Computed values

La₂Ni₂SbP (#187); DFT-r2SCAN; lattice parameter a: 4.206 Å; cell length c: 8.447 Å
FePtNi₂(1 0 0) (#119), 5.4 Å film; PET-OMat-S (machine-learned potential); surface formation energy: 2.3 J/m²
LaPd4Zn7Ga (Cm), close pair; DFT-PBEsol; average DOS within approximately ±0.4 eV of the Fermi level: 0.455 states/eV per atom; pairwise interaction energy ΔE_int (positive = repulsive): -0.064 eV
La₂MoO₆ (#142), Ge_Mo defect, 1 in 4; DFT-PBEsol; total spin magnetic moment of the cell: 2 μ_B; largest atomic spin magnetic moment: 0.238 μ_B
HfFePtAl (F-43m), neutral Hf vacancy, 32-atom cell, from the pure elements; rVV10; defect formation enthalpy ΔHf: 2.8 eV
Ta₅Mo₄Co, (110) surface slab, about 9 Å thick, with Ru for the outermost Co; DFT-PBEsol; nearest-neighbor distance averaged over all atoms: 2.663 Å; height difference Δz between the highest and lowest atoms: 6.761 Å; shortest interatomic distance between a substituted site and the remainder of the film: 2.535 Å
BiSbSeTe₂ (#166); HISS+SOC (remark: doubtful: the gap is so narrow that the bands may be crossed or inverted); computed Eg^dir: 0.100 eV
Ba₂SnBiO₆ (#225), Pb_Bi defect, 1 in 4; AM05; average DOS within approximately ±0.4 eV of the Fermi level: 0.089 states/eV per atom
LaAg₄Sn (#216); DFT-PBEsol; νH: 0.438
Ta3TeI7 (P63mc), sheet, 2 layers; rVV10 (remark: doubtful: the gap is so narrow that the bands may be crossed or inverted); computed bandgap: 0.1 eV
Mg₆Ga₅N (#167); DFT-PBEsol; average DOS within approximately ±0.4 eV of the Fermi level: 0.279 states/eV per atom
CrSeI (P21/m), S substituting for Se, 1 in 8; LAK; total spin magnetic moment of the cell: 24 μ_B; largest atomic spin magnetic moment: 3.218 μ_B
KAuH₃ (#139), Cu_Au defect (4-fold site), 1 in 8; HISS; computed maximum gap around the Fermi energy: 2.602 eV; computed gap between the highest occupied and lowest unoccupied levels: 2.602 eV
B2 AgCd(1 1 0), 11.7 Å film; DFT (LDA) (remark: doubtful); average DOS within approximately ±0.2 eV of the Fermi level: 0.363 states/eV per atom
Mn2Al5Ga (Cmmm); BLYP (remark: doubtful: it includes the strain energy of another functional's geometry); mixing enthalpy with respect to I4/mmm MnAl₃ and I4/mmm MnGa₃: 1.904 meV per atom
γ-GaSe (R3m), Ru substituting for Ga (site 2 of 2), 1 in 14; r2SCAN+D3(BJ); substitution energy: 3.0 eV